With DFT (r2SCAN), we obtain for orthorhombic Gd3O4Br (space group Cmcm) an average volume of gadolinium atoms by Bader partitioning of 15.7 Å³, an average volume of oxygen atoms by Bader partitioning of 15.5 Å³ and an average volume of bromine atoms by Bader partitioning of 35.4 Å³.